DFT results

- one Ni atom on free-standing graphene with a divacancy whose 4 rim atoms are replaced by N, where it lands: r2SCAN+rVV10 (remark: this method missed its lab check) d_⊥ from the sheet mid-plane 0.01 Å
- gaseous CHFCl2, name: dichlorofluoromethane: CCSD(T)//ωB97X-D3(BJ) (remark: not checked against measurements) adiabatic electron affinity (anion is a weakly bound complex of fragments) 0.70 eV
- α-Al2O3 [R-3c], interstitial O, net spin 2 μB at charge +2 and 1 μB at charge +1: HISS (remark: the same atoms are lower as another defect; the spin is unsure; from an extrapolated curve; such barriers missed their lab check, and real ones can be far lower) E_b (Marcus), hole capture, q = +1 0.22 eV
- V_O in a-In-Ga-Zn-O (In:Ga:Zn = 10:1:1), 177-atom model no. 2: HSE06 + transition-state theory with r2SCAN prefactors (remark: a learned potential made the glass; not checked against measurements; the highest saddle's energy is only estimated) log₁₀ D_q (cm² s⁻¹), q = +2, at 100 °C -19.9, log₁₀ D_q (cm² s⁻¹), q = +2, at 200 °C -16.1, log₁₀ D_q (cm² s⁻¹), q = +2, at 300 °C -13.6, log₁₀ D_q (cm² s⁻¹), q = +2, at 400 °C -11.8
- Pd [Fm-3m], solute Cd on the (111) surface, unreconstructed, with the B step (close-packed, with a triangular microfacet), on the vicinal (332) surface with terraces 12.7 Å wide, one Cd per 8.2 Å of step, with Cd in place of a top-layer Pd atom in the terrace's middle: DFT (PBEsol) (remark: converged only to about 0.04 eV) work function minus that of the bare surface -0.04 eV
- amorphous oxide with a metal composition of In:Ga:Zn = 1:3:6, 84 O atoms, undefected host, quenched structure no. 3: DFT (r2SCAN) (remark: not checked against measurements; a learned potential made the glass) mean initial-state 1s binding energy of the 13 O atoms bound to 2 Ga and 1 Zn minus that of all O atoms 0.10 eV, mean initial-state 1s binding energy of the 3 O atoms bound to 2 Ga and 2 Zn minus that of all O atoms 0.70 eV, average initial-state O 1s binding energy shift of the 3 atoms coordinated by 3 Ga, relative to the average over all O atoms 0.54 eV, mean initial-state 1s binding energy of the 13 O atoms bound to 1 Ga and 2 Zn minus that of all O atoms -0.18 eV, mean initial-state 1s binding energy of the 14 O atoms bound to 1 Ga and 3 Zn minus that of all O atoms 0.11 eV, avg. O 1s ΔBE vs. overall mean (initial state, 5 sites bonded to 1 In + 1 Ga + 1 Zn) -0.16 eV
- Mo (110), bare, HfCl4 adsorbed, 1.12 nm² supercell: transition-state theory on rev-vdW-DF2//r2SCAN+rVV10 (remark: this method missed its lab check on desorption) Arrhenius E_a for molecular desorption at 250 °C 2.77 eV, log10 of the rate coefficient for molecular desorption in s⁻¹ at 150 °C -15.9, log10 of the rate coefficient for molecular desorption in s⁻¹ at 250 °C -9.6, log10 of the rate coefficient for molecular desorption in s⁻¹ at 350 °C -5.3, log10 of the rate coefficient for molecular desorption in s⁻¹ at 450 °C -2.3
- reaction WCp2* + O* → W(Cp)* + cyclo[CH(O)CHCHCHCH]* on W(110): rev-vdW-DF2 (remark: this method puts whole depositions too far uphill) reaction energy E_rxn, non-interacting separate adsorbates 1.63 eV